Relaxed structures from a DFT study of Y on Al's site next to interstitial N in AlN (P63mc)

They can include metastable forms and reference structures, such as a clean host or a free molecule. Learned potentials proposed many of the starting structures, and made any amorphous part.

A periodic cell (Al149N151Y, charge +1, net moment 2 μB), relaxed in r2SCAN:
301
Lattice="15.5355 0 0 -7.7677 13.4541 0 0 0 14.9367" pbc="T T T"
Al -0.002 1.8 -0.001
Al 3.108 1.8 -0.001
Al 9.32 1.787 -0.001
Al -1.55 4.481 -0.001
Al 1.554 4.486 -0.001
Al 4.658 4.482 0
Al 0.005 7.175 -0.001
Al 3.103 7.175 0
Al 0.002 12.559 -0.001
Al 3.1 12.56 -0.001
N 9.33 6.857 1.804
N -4.411 10.011 1.818
N 7.495 10.034 1.804
N 0 1.801 1.901
N 3.107 1.801 1.902
N 6.216 1.791 1.895
N 9.319 1.779 1.898
N 12.421 1.791 1.89
N 7.741 4.417 1.897
N 10.904 4.409 1.889
N -1.548 4.483 1.901
N 1.556 4.487 1.898
N 4.66 4.488 1.903
N -3.114 7.176 1.908
N 0.006 7.173 1.902
N 3.108 7.174 1.903
N 6.231 7.186 1.908
N -1.488 9.874 1.894
N 1.551 9.87 1.895
N 4.588 9.879 1.896
N -6.218 12.552 1.908
N -3.068 12.611 1.894
N 0.006 12.561 1.898
N 3.093 12.563 1.898
N 6.163 12.622 1.889
Y 9.304 8.96 2.235
Al 1.554 0.909 2.49
Al 4.669 0.924 2.491
Al 7.766 0.895 2.486
Al 10.873 0.897 2.485
Al 13.968 0.931 2.489
Al 0.008 3.593 2.49
Al 3.104 3.594 2.49
Al 6.195 3.564 2.489
Al 9.324 3.564 2.48
Al 12.45 3.56 2.489
Al 7.746 6.185 2.473
Al 10.913 6.174 2.483
Al -1.544 6.274 2.49
Al 1.557 6.274 2.49
Al 4.661 6.279 2.49
Al -3.018 8.984 2.479
Al 0.027 8.965 2.491
Al 3.076 8.966 2.489
Al 6.122 8.998 2.473
Al -4.604 11.731 2.479
Al -1.54 11.669 2.482
Al 1.55 11.661 2.486
Al 4.64 11.676 2.48
Al 7.695 11.747 2.483
N 1.557 0.911 4.391
N 4.666 0.921 4.392
N 7.763 0.896 4.39
N 10.873 0.897 4.391
N 13.971 0.941 4.389
N 0.011 3.595 4.39
N 3.11 3.597 4.39
N 6.201 3.579 4.391
N 9.322 3.574 4.393
N 12.461 3.557 4.389
N 10.949 6.149 4.391
N 7.766 6.245 4.389
N -1.54 6.276 4.391
N 1.562 6.277 4.39
N 4.674 6.287 4.393
N -3.04 8.974 4.39
N 0.023 8.963 4.392
N 3.092 8.964 4.391
N 6.183 8.986 4.389
N -4.624 11.717 4.39
N -1.547 11.665 4.392
N 1.55 11.658 4.39
N 4.649 11.669 4.393
N 7.692 11.79 4.391
N 9.785 8.511 4.488
N 9.154 9.601 4.488
Al 0.002 1.808 4.98
Al 3.109 1.807 4.981
Al 6.216 1.795 4.987
Al 9.317 1.78 4.981
Al 12.424 1.792 4.99
Al 7.748 4.434 4.984
Al 10.918 4.394 4.992
Al -1.542 4.48 4.98
Al 1.558 4.488 4.982
Al 4.658 4.489 4.981
Al -3.092 7.158 4.983
Al 0.012 7.171 4.981
Al 3.109 7.173 4.981
Al 6.222 7.181 4.991
Al -1.496 9.874 4.988
Al 1.555 9.869 4.987
Al 4.606 9.876 4.984
Al -6.223 12.58 4.983
Al -3.072 12.604 4.988
Al 0.005 12.561 4.98
Al 3.092 12.562 4.981
Al 6.156 12.641 4.992
Al 9.379 6.814 5.089
Al -4.442 9.993 5.062
Al 7.482 10.098 5.09
N -0.001 1.796 6.88
N 3.108 1.797 6.88
N 6.215 1.794 6.883
N 9.318 1.79 6.88
N 12.424 1.792 6.887
N -1.553 4.483 6.88
N 1.555 4.487 6.881
N 4.662 4.487 6.88
N 7.767 4.48 6.883
N 10.878 4.471 6.892
N 9.322 7.139 6.921
N -3.11 7.175 6.887
N 0.003 7.176 6.88
N 3.109 7.177 6.88
N 6.22 7.18 6.89
N -4.647 9.875 6.903
N -1.55 9.867 6.886
N 1.553 9.868 6.883
N 4.656 9.869 6.883
N 7.735 9.886 6.921
N -6.217 12.556 6.887
N -3.105 12.561 6.886
N -0.001 12.557 6.879
N 3.101 12.558 6.88
N 6.203 12.568 6.892
Al 1.554 0.906 7.47
Al 4.66 0.904 7.476
Al 7.767 0.895 7.474
Al 10.871 0.895 7.475
Al 13.98 0.909 7.481
Al 0.003 3.59 7.471
Al 3.107 3.591 7.472
Al 6.208 3.583 7.475
Al 9.32 3.577 7.478
Al 12.437 3.581 7.481
Al -1.546 6.275 7.47
Al 1.555 6.278 7.472
Al 4.656 6.277 7.472
Al 7.749 6.262 7.508
Al 10.899 6.258 7.511
Al -3.091 8.962 7.498
Al 0.005 8.966 7.476
Al 3.1 8.967 7.475
Al 6.189 8.963 7.508
Al 9.316 8.967 7.474
Al -4.66 11.679 7.497
Al -1.549 11.663 7.476
Al 1.55 11.661 7.474
Al 4.65 11.666 7.478
Al 7.761 11.692 7.511
N 1.553 0.9 9.366
N 4.658 0.898 9.37
N 7.766 0.896 9.37
N 10.873 0.896 9.371
N 13.982 0.901 9.374
N 0.002 3.589 9.369
N 3.107 3.589 9.369
N 6.212 3.588 9.37
N 9.319 3.584 9.371
N 12.431 3.587 9.374
N -1.551 6.278 9.366
N 1.554 6.279 9.369
N 4.659 6.278 9.367
N 7.766 6.277 9.395
N 10.876 6.276 9.396
N -3.11 8.97 9.388
N -0.001 8.968 9.37
N 3.105 8.969 9.37
N 6.211 8.97 9.395
N 9.318 8.968 9.371
N -4.662 11.659 9.388
N -1.554 11.661 9.37
N 1.551 11.66 9.37
N 4.656 11.661 9.371
N 7.765 11.663 9.396
Al 0.001 1.798 9.961
Al 3.106 1.798 9.96
Al 6.214 1.793 9.96
Al 9.319 1.79 9.963
Al 12.426 1.793 9.962
Al -1.55 4.485 9.961
Al 1.554 4.486 9.96
Al 4.658 4.484 9.961
Al 7.766 4.474 9.966
Al 10.875 4.473 9.965
Al -3.097 7.171 9.967
Al 0.002 7.174 9.96
Al 3.105 7.175 9.961
Al 6.204 7.17 9.97
Al 9.321 7.178 9.982
Al -4.666 9.864 9.98
Al -1.548 9.87 9.962
Al 1.552 9.867 9.96
Al 4.649 9.872 9.966
Al 7.769 9.866 9.982
Al -6.214 12.569 9.967
Al -3.102 12.561 9.962
Al 0 12.558 9.962
Al 3.102 12.558 9.963
Al 6.203 12.564 9.965
N 0.001 1.797 11.858
N 3.106 1.797 11.857
N 6.214 1.793 11.855
N 9.319 1.791 11.858
N 12.425 1.793 11.855
N -1.551 4.485 11.858
N 1.554 4.486 11.858
N 4.659 4.485 11.858
N 7.767 4.475 11.856
N 10.874 4.474 11.855
N -3.098 7.171 11.855
N 0.001 7.174 11.857
N 3.106 7.175 11.858
N 6.205 7.171 11.857
N 9.321 7.183 11.893
N -4.67 9.862 11.892
N -1.549 9.87 11.855
N 1.552 9.868 11.855
N 4.651 9.871 11.856
N 7.773 9.863 11.893
N -6.214 12.568 11.855
N -3.102 12.561 11.855
N -0.001 12.557 11.858
N 3.103 12.558 11.858
N 6.204 12.563 11.855
Al 4.66 0.902 12.445
Al 7.766 0.896 12.447
Al 10.873 0.897 12.447
Al 13.98 0.904 12.444
Al 0.002 3.589 12.449
Al 3.106 3.589 12.448
Al 6.209 3.583 12.446
Al 9.32 3.581 12.448
Al 12.433 3.584 12.444
Al 1.553 6.278 12.448
Al 7.751 6.265 12.434
Al 10.891 6.265 12.432
Al -3.091 8.962 12.436
Al 0.003 8.968 12.445
Al 3.1 8.968 12.446
Al 6.194 8.963 12.434
Al -4.66 11.679 12.436
Al -1.552 11.662 12.448
Al 1.551 11.66 12.447
Al 4.654 11.664 12.448
Al 7.764 11.682 12.432
Al 1.553 0.906 12.452
Al -1.547 6.275 12.452
Al 4.653 6.275 12.452
Al 9.319 8.969 12.508
N 4.66 0.907 14.34
N 7.765 0.896 14.346
N 10.873 0.897 14.345
N 13.981 0.911 14.338
N 0.003 3.59 14.347
N 3.106 3.59 14.347
N 6.204 3.581 14.342
N 9.32 3.583 14.347
N 12.439 3.581 14.338
N 1.555 6.277 14.347
N 7.738 6.251 14.321
N 10.907 6.25 14.318
N -3.075 8.956 14.324
N 0.008 8.965 14.34
N 3.095 8.965 14.342
N 6.175 8.958 14.321
N -4.656 11.696 14.324
N -1.553 11.661 14.347
N 1.551 11.66 14.346
N 4.655 11.663 14.347
N 7.758 11.703 14.318
N 1.553 0.906 14.352
N -1.547 6.275 14.351
N 4.655 6.276 14.353
N 9.316 8.967 14.492
Al 6.213 1.792 14.933
Al 12.426 1.793 14.931
Al 7.757 4.46 14.933
Al 10.887 4.458 14.93
Al 9.324 7.059 14.879
Al -3.1 7.169 14.93
Al 6.208 7.173 14.928
Al -4.571 9.919 14.887
Al -1.53 9.868 14.933
Al 1.551 9.867 14.933
Al 4.633 9.87 14.933
Al 7.668 9.928 14.879
Al -6.217 12.568 14.93
Al -3.095 12.578 14.933
Al 6.197 12.582 14.93

A periodic cell (Al149N151Y, net moment 1 μB), relaxed in r2SCAN:
301
Lattice="15.5355 0 0 -7.7677 13.4541 0 0 0 14.9367" pbc="T T T"
Al -0.001 1.797 0.001
Al 3.107 1.795 0.002
Al 9.32 1.789 0
Al -1.552 4.483 0.001
Al 1.553 4.485 0.001
Al 4.657 4.481 0
Al -3.106 7.174 -0.001
Al 0.001 7.176 0.002
Al 3.102 7.175 0
Al -6.215 12.56 -0.001
Al 0 12.558 0
Al 3.102 12.559 0
N 9.324 6.86 1.805
N -4.446 9.991 1.836
N 7.495 10.027 1.805
N 0.002 1.799 1.903
N 3.108 1.798 1.903
N 6.215 1.788 1.895
N 9.32 1.78 1.897
N 12.423 1.791 1.89
N 7.74 4.413 1.893
N 10.903 4.41 1.885
N -1.548 4.484 1.903
N 1.555 4.486 1.9
N 4.658 4.485 1.903
N -3.114 7.178 1.909
N 0.003 7.175 1.903
N 3.105 7.174 1.903
N 6.225 7.182 1.904
N -1.494 9.878 1.889
N 1.549 9.871 1.895
N 4.584 9.879 1.893
N -6.216 12.55 1.909
N -3.068 12.604 1.889
N 0.009 12.563 1.897
N 3.094 12.564 1.897
N 6.163 12.62 1.885
Y 9.276 8.944 2.4
Al 1.555 0.9 2.497
Al 4.67 0.915 2.494
Al 7.767 0.895 2.487
Al 10.875 0.897 2.486
Al 13.97 0.927 2.491
Al 0.006 3.592 2.493
Al 3.103 3.59 2.492
Al 6.195 3.561 2.491
Al 9.325 3.566 2.481
Al 12.448 3.563 2.491
Al 7.744 6.182 2.472
Al 10.907 6.179 2.487
Al -1.55 6.278 2.497
Al 1.553 6.275 2.492
Al 4.659 6.278 2.491
Al -3.027 8.992 2.498
Al 0.02 8.969 2.494
Al 3.074 8.967 2.491
Al 6.118 8.997 2.472
Al -4.602 11.719 2.498
Al -1.539 11.669 2.485
Al 1.551 11.661 2.487
Al 4.643 11.675 2.481
Al 7.697 11.739 2.487
N 1.559 0.904 4.395
N 4.676 0.927 4.393
N 7.77 0.901 4.391
N 10.876 0.898 4.392
N 13.969 0.941 4.39
N 0.008 3.593 4.392
N 3.108 3.593 4.392
N 6.202 3.579 4.391
N 9.322 3.573 4.393
N 12.46 3.556 4.39
N 10.953 6.139 4.386
N 7.755 6.237 4.385
N -1.545 6.281 4.395
N 1.558 6.277 4.392
N 4.667 6.283 4.392
N -3.001 8.999 4.39
N 0.033 8.968 4.393
N 3.094 8.964 4.391
N 6.171 8.98 4.385
N -4.582 11.738 4.39
N -1.526 11.677 4.392
N 1.558 11.661 4.391
N 4.648 11.669 4.393
N 7.685 11.798 4.386
N 9.873 8.509 4.561
N 9.198 9.679 4.561
Al 0.005 1.8 4.98
Al 3.111 1.798 4.98
Al 6.22 1.797 4.988
Al 9.321 1.783 4.982
Al 12.426 1.793 4.991
Al 7.751 4.44 4.984
Al 10.916 4.401 4.993
Al -1.546 4.487 4.98
Al 1.556 4.487 4.982
Al 4.658 4.486 4.981
Al -3.112 7.191 4.973
Al 0.005 7.177 4.98
Al 3.107 7.173 4.981
Al 6.22 7.179 4.985
Al -1.493 9.885 4.989
Al 1.559 9.871 4.988
Al 4.613 9.874 4.984
Al -6.203 12.546 4.973
Al -3.061 12.601 4.989
Al 0.014 12.566 4.983
Al 3.097 12.563 4.982
Al 6.161 12.636 4.993
Al 9.376 6.86 5.053
Al -4.52 9.948 5.051
Al 7.522 10.073 5.053
N 0 1.796 6.881
N 3.11 1.796 6.882
N 6.219 1.796 6.886
N 9.322 1.791 6.882
N 12.426 1.793 6.889
N -1.553 4.484 6.881
N 1.555 4.486 6.881
N 4.661 4.485 6.881
N 7.765 4.476 6.884
N 10.879 4.468 6.893
N 9.313 7.128 6.916
N -3.111 7.179 6.884
N 0.003 7.178 6.882
N 3.107 7.176 6.881
N 6.214 7.176 6.887
N -4.629 9.885 6.93
N -1.537 9.874 6.892
N 1.557 9.87 6.886
N 4.651 9.869 6.884
N 7.722 9.884 6.916
N -6.213 12.552 6.884
N -3.093 12.569 6.892
N 0.007 12.562 6.883
N 3.104 12.56 6.882
N 6.201 12.57 6.893
Al 9.323 8.971 7.438
Al 1.555 0.898 7.464
Al 4.664 0.904 7.476
Al 7.77 0.897 7.475
Al 10.873 0.897 7.476
Al 13.982 0.907 7.48
Al 0.002 3.589 7.47
Al 3.106 3.588 7.47
Al 6.209 3.584 7.475
Al 9.321 3.58 7.477
Al 12.437 3.583 7.48
Al -1.552 6.28 7.464
Al 1.553 6.278 7.47
Al 4.655 6.276 7.47
Al 7.751 6.263 7.499
Al 10.891 6.264 7.496
Al -3.089 8.97 7.489
Al 0.007 8.969 7.476
Al 3.101 8.967 7.475
Al 6.192 8.963 7.499
Al -4.651 11.676 7.489
Al -1.545 11.666 7.478
Al 1.554 11.662 7.475
Al 4.653 11.665 7.477
Al 7.763 11.683 7.496
N 1.553 0.9 9.364
N 4.66 0.901 9.373
N 7.768 0.897 9.372
N 10.874 0.897 9.372
N 13.983 0.901 9.375
N 0.001 3.589 9.369
N 3.106 3.589 9.369
N 6.211 3.587 9.371
N 9.319 3.585 9.372
N 12.432 3.587 9.375
N -1.551 6.278 9.364
N 1.553 6.278 9.369
N 4.656 6.276 9.367
N 7.762 6.274 9.39
N 10.877 6.276 9.388
N -3.102 8.969 9.387
N 0.003 8.968 9.373
N 3.105 8.968 9.371
N 6.207 8.967 9.39
N 9.316 8.967 9.354
N -4.659 11.665 9.387
N -1.55 11.663 9.375
N 1.553 11.661 9.372
N 4.657 11.661 9.372
N 7.766 11.664 9.388
Al 0.003 1.797 9.959
Al 3.105 1.796 9.959
Al 6.214 1.793 9.961
Al 9.32 1.792 9.963
Al 12.428 1.794 9.962
Al -1.55 4.486 9.959
Al 1.553 4.485 9.959
Al 4.657 4.484 9.96
Al 7.766 4.476 9.964
Al 10.875 4.477 9.962
Al -3.099 7.173 9.962
Al 0 7.174 9.959
Al 3.104 7.174 9.96
Al 6.204 7.17 9.966
Al 9.32 7.181 9.966
Al -4.667 9.863 9.96
Al -1.548 9.869 9.962
Al 1.553 9.867 9.961
Al 4.652 9.869 9.964
Al 7.771 9.863 9.966
Al -6.212 12.566 9.962
Al -3.103 12.561 9.962
Al 0.001 12.558 9.963
Al 3.104 12.558 9.963
Al 6.207 12.562 9.962
N 0.001 1.796 11.857
N 3.105 1.796 11.857
N 6.214 1.792 11.856
N 9.32 1.791 11.859
N 12.426 1.793 11.856
N -1.551 4.485 11.857
N 1.553 4.485 11.858
N 4.658 4.484 11.858
N 7.766 4.475 11.855
N 10.874 4.476 11.854
N -3.1 7.172 11.852
N 0 7.174 11.857
N 3.104 7.174 11.858
N 6.204 7.17 11.854
N 9.319 7.181 11.878
N -4.671 9.861 11.875
N -1.55 9.869 11.856
N 1.552 9.868 11.856
N 4.651 9.87 11.855
N 7.771 9.863 11.878
N -6.214 12.566 11.852
N -3.103 12.56 11.856
N 0.001 12.558 11.859
N 3.104 12.558 11.859
N 6.206 12.562 11.854
Al 4.659 0.899 12.445
Al 7.766 0.896 12.448
Al 10.874 0.897 12.447
Al 13.981 0.902 12.444
Al 0 3.588 12.449
Al 3.105 3.587 12.449
Al 6.209 3.584 12.446
Al 9.321 3.583 12.447
Al 12.432 3.586 12.444
Al 1.551 6.278 12.449
Al 7.755 6.268 12.433
Al 10.887 6.27 12.432
Al -3.099 8.965 12.436
Al 0.001 8.968 12.445
Al 3.101 8.968 12.446
Al 6.198 8.964 12.433
Al -4.661 11.67 12.436
Al -1.553 11.661 12.447
Al 1.552 11.66 12.448
Al 4.656 11.663 12.447
Al 7.765 11.676 12.432
Al 1.553 0.901 12.452
Al -1.551 6.277 12.452
Al 4.654 6.275 12.452
Al 9.318 8.968 12.496
N 4.659 0.904 14.34
N 7.766 0.896 14.345
N 10.874 0.897 14.344
N 13.981 0.909 14.337
N 0.002 3.589 14.348
N 3.104 3.588 14.348
N 6.204 3.58 14.341
N 9.32 3.583 14.344
N 12.438 3.582 14.337
N 1.552 6.277 14.348
N 7.74 6.254 14.319
N 10.901 6.255 14.317
N -3.086 8.96 14.326
N 0.005 8.965 14.34
N 3.095 8.965 14.341
N 6.178 8.958 14.319
N -4.659 11.684 14.326
N -1.552 11.661 14.343
N 1.552 11.66 14.345
N 4.655 11.662 14.344
N 7.76 11.695 14.317
N 1.553 0.902 14.351
N -1.55 6.277 14.351
N 4.654 6.275 14.352
N 9.311 8.964 14.457
Al 6.212 1.79 14.934
Al 12.428 1.794 14.931
Al 7.758 4.464 14.931
Al 10.884 4.465 14.93
Al 9.322 7.082 14.893
Al 6.21 7.173 14.927
Al -4.6 9.902 14.913
Al -1.54 9.868 14.933
Al 1.549 9.867 14.934
Al 4.637 9.869 14.931
Al 7.687 9.914 14.893
Al -3.1 12.569 14.933
Al 6.201 12.576 14.93

A periodic cell (Al149N151Y, charge -1), relaxed in r2SCAN:
301
Lattice="15.5355 0 0 -7.7677 13.4541 0 0 0 14.9367" pbc="T T T"
Al -0.001 1.795 0.003
Al 3.107 1.793 0.003
Al 6.211 1.792 0
Al 9.321 1.792 0.003
Al 12.429 1.795 -0.001
Al -1.554 4.485 0.003
Al 1.551 4.484 0.002
Al 4.657 4.482 0.003
Al 7.758 4.47 0
Al 10.883 4.473 0.001
Al -3.11 7.176 0
Al -0.002 7.177 0.003
Al 3.102 7.175 0.003
Al -1.541 9.867 -0.001
Al 1.55 9.866 0
Al 4.642 9.867 0
Al -6.216 12.556 0
Al -3.101 12.57 -0.001
Al 0 12.558 0.001
Al 3.105 12.559 0.003
Al 6.208 12.572 0.001
N 9.318 6.833 1.781
N -4.39 10.024 1.797
N 7.468 10.036 1.781
N 0.002 1.8 1.904
N 3.107 1.798 1.904
N 6.216 1.792 1.896
N 9.322 1.783 1.899
N 12.425 1.793 1.893
N 7.736 4.414 1.896
N 10.906 4.416 1.89
N -1.549 4.485 1.904
N 1.553 4.486 1.901
N 4.655 4.484 1.904
N -3.117 7.18 1.907
N 0.002 7.175 1.904
N 3.103 7.172 1.904
N 6.221 7.181 1.904
N -1.483 9.878 1.888
N 1.552 9.871 1.896
N 4.582 9.876 1.896
N -6.216 12.548 1.907
N -3.062 12.614 1.888
N 0.012 12.565 1.896
N 3.097 12.564 1.899
N 6.169 12.62 1.89
Y 9.32 8.969 2.342
Al 1.553 0.893 2.499
Al 4.671 0.917 2.498
Al 7.768 0.898 2.488
Al 10.876 0.899 2.488
Al 13.971 0.923 2.496
Al 0.003 3.591 2.495
Al 3.102 3.588 2.494
Al 6.196 3.565 2.495
Al 9.326 3.574 2.484
Al 12.444 3.567 2.496
Al 7.752 6.193 2.481
Al 10.889 6.198 2.508
Al -1.558 6.282 2.499
Al 1.551 6.275 2.494
Al 4.661 6.28 2.493
Al -3.028 8.995 2.509
Al 0.022 8.97 2.498
Al 3.077 8.967 2.495
Al 6.131 9.001 2.481
Al -4.599 11.718 2.509
Al -1.539 11.669 2.486
Al 1.554 11.662 2.488
Al 4.65 11.672 2.484
Al 7.704 11.714 2.508
N 1.558 0.901 4.396
N 4.682 0.934 4.397
N 7.771 0.903 4.392
N 10.875 0.898 4.394
N 13.965 0.941 4.394
N 0.006 3.592 4.394
N 3.106 3.592 4.393
N 6.204 3.583 4.395
N 9.32 3.569 4.395
N 12.458 3.552 4.394
N 10.953 6.121 4.4
N 7.754 6.237 4.393
N -1.549 6.282 4.396
N 1.556 6.277 4.393
N 4.664 6.281 4.394
N 9.92 8.456 4.381
N -2.974 9.006 4.394
N 0.042 8.971 4.397
N 3.097 8.965 4.395
N 6.17 8.98 4.393
N 9.175 9.745 4.381
N -1.515 11.683 4.392
N 1.559 11.662 4.392
N 4.643 11.67 4.395
N -4.563 11.758 4.394
N 7.67 11.808 4.4
Al 0.004 1.795 4.979
Al 3.11 1.793 4.979
Al 6.223 1.802 4.989
Al 9.32 1.785 4.983
Al 12.426 1.793 4.993
Al 10.91 4.4 4.999
Al -1.552 4.489 4.979
Al 1.554 4.486 4.981
Al 4.658 4.486 4.981
Al 7.756 4.451 4.986
Al 9.379 6.925 5.047
Al -3.131 7.204 4.962
Al 0 7.18 4.979
Al 3.106 7.174 4.981
Al 6.224 7.182 4.983
Al -4.592 9.907 4.964
Al -1.491 9.892 4.992
Al 1.564 9.871 4.989
Al 4.625 9.874 4.986
Al 7.579 10.043 5.047
Al -6.202 12.523 4.962
Al -3.054 12.6 4.992
Al 0.018 12.568 4.983
Al 3.098 12.562 4.983
Al 6.158 12.631 4.999
N -0.002 1.795 6.882
N 3.109 1.795 6.881
N 6.219 1.796 6.889
N 9.321 1.789 6.885
N 12.424 1.792 6.893
N -1.554 4.484 6.882
N 1.553 4.485 6.882
N 4.658 4.483 6.882
N 7.762 4.472 6.888
N 10.877 4.461 6.901
N 9.306 7.125 6.925
N -3.115 7.178 6.88
N 0.001 7.178 6.881
N 3.103 7.175 6.882
N 6.209 7.174 6.89
N -4.643 9.878 6.886
N -1.533 9.878 6.896
N 1.557 9.871 6.889
N 4.646 9.869 6.888
N 7.715 9.881 6.925
N -6.217 12.55 6.88
N -3.088 12.571 6.896
N 0.009 12.564 6.885
N 3.102 12.561 6.885
N 6.194 12.573 6.901
Al 9.32 8.97 7.413
Al 1.554 0.892 7.457
Al 4.663 0.903 7.474
Al 7.769 0.897 7.476
Al 10.872 0.897 7.477
Al 13.98 0.907 7.481
Al 0 3.589 7.468
Al 3.104 3.586 7.469
Al 6.208 3.584 7.475
Al 9.319 3.579 7.478
Al 12.435 3.583 7.481
Al -1.559 6.283 7.456
Al 1.55 6.278 7.469
Al 4.654 6.276 7.468
Al 7.751 6.263 7.495
Al 10.884 6.265 7.485
Al -3.103 8.976 7.459
Al 0.005 8.97 7.474
Al 3.1 8.967 7.475
Al 6.192 8.964 7.495
Al -4.653 11.662 7.459
Al -1.544 11.667 7.476
Al 1.554 11.663 7.476
Al 4.651 11.664 7.478
Al 7.759 11.676 7.485
N 9.316 8.968 9.344
N 1.552 0.901 9.36
N 4.659 0.902 9.372
N 7.767 0.898 9.374
N 10.873 0.897 9.375
N 13.981 0.903 9.376
N 0 3.589 9.369
N 3.104 3.588 9.369
N 6.208 3.586 9.372
N 9.317 3.583 9.374
N 12.432 3.586 9.376
N -1.552 6.277 9.36
N 1.551 6.277 9.369
N 4.652 6.274 9.366
N 7.757 6.272 9.389
N 10.876 6.273 9.382
N -3.105 8.971 9.368
N 0.003 8.967 9.372
N 3.102 8.966 9.372
N 6.202 8.965 9.389
N -4.659 11.662 9.368
N -1.548 11.664 9.373
N 1.553 11.661 9.374
N 4.654 11.661 9.374
N 7.763 11.665 9.382
Al -3.102 7.176 9.947
Al -4.669 9.862 9.946
Al -6.212 12.563 9.947
Al 0.002 1.796 9.958
Al 3.103 1.794 9.956
Al 6.212 1.793 9.961
Al 9.32 1.792 9.965
Al 12.427 1.794 9.963
Al -1.552 4.487 9.958
Al 1.552 4.485 9.959
Al 4.655 4.483 9.96
Al 7.764 4.476 9.962
Al 10.874 4.478 9.957
Al -0.002 7.174 9.956
Al 3.102 7.173 9.96
Al 6.201 7.169 9.961
Al 9.318 7.183 9.953
Al -1.552 9.868 9.95
Al 1.551 9.866 9.961
Al 4.65 9.869 9.962
Al 7.771 9.862 9.953
Al -3.106 12.559 9.95
Al 0 12.558 9.964
Al 3.104 12.558 9.965
Al 6.207 12.561 9.957
N 10.873 4.475 11.85
N -3.099 7.172 11.839
N 6.2 7.168 11.848
N -1.549 9.87 11.845
N -6.214 12.568 11.839
N -3.102 12.561 11.846
N 6.204 12.562 11.85
N 0.001 1.796 11.856
N 3.104 1.796 11.855
N 6.214 1.793 11.856
N 9.32 1.792 11.861
N 12.426 1.793 11.858
N -1.552 4.486 11.856
N 1.552 4.485 11.858
N 4.656 4.483 11.858
N 7.765 4.473 11.853
N -0.001 7.174 11.855
N 3.103 7.174 11.858
N 9.318 7.181 11.867
N -4.669 9.862 11.863
N 1.552 9.868 11.856
N 4.649 9.871 11.853
N 7.77 9.862 11.867
N 0.001 12.559 11.86
N 3.104 12.559 11.861
Al 1.553 0.898 12.45
Al 4.659 0.898 12.443
Al 7.766 0.897 12.45
Al 13.981 0.9 12.445
Al -0.001 3.588 12.45
Al 3.104 3.586 12.45
Al 6.21 3.585 12.448
Al 9.32 3.586 12.449
Al 12.43 3.587 12.445
Al -1.554 6.279 12.45
Al 1.55 6.278 12.45
Al 7.754 6.27 12.425
Al 10.886 6.272 12.423
Al -3.098 8.964 12.424
Al -0.001 8.969 12.443
Al 3.101 8.968 12.448
Al 6.199 8.963 12.425
Al -4.662 11.673 12.424
Al -1.555 11.661 12.443
Al 1.552 11.66 12.45
Al 4.658 11.662 12.449
Al 7.767 11.675 12.423
Al 10.874 0.897 12.45
Al 4.654 6.276 12.452
Al 9.319 8.969 12.488
N 1.553 0.902 14.349
N 4.66 0.906 14.337
N 7.767 0.898 14.346
N 10.874 0.898 14.346
N 13.981 0.907 14.338
N 0 3.589 14.348
N 3.103 3.588 14.348
N 6.204 3.582 14.341
N 9.32 3.586 14.346
N 12.436 3.583 14.338
N -1.551 6.277 14.349
N 1.551 6.277 14.348
N 7.735 6.254 14.307
N 10.904 6.256 14.304
N -3.077 8.957 14.308
N 0.006 8.966 14.337
N 3.096 8.965 14.341
N 6.175 8.955 14.307
N -4.657 11.694 14.308
N -1.553 11.662 14.34
N 1.553 11.66 14.346
N 4.658 11.661 14.346
N 7.762 11.698 14.304
N 4.652 6.274 14.351
N 9.317 8.968 14.443
Al 9.32 7.079 14.889
Al 6.211 7.175 14.929
Al -4.584 9.912 14.894
Al 7.683 9.916 14.889
